Computed values

formula, method, remark, migration barrier of the pair of substitutional Ti and a vacancy on W sites [eV]
diffusion of titanium atoms through the body-centred cubic tungsten lattice, r2SCAN, this method missed its lab check, 1.97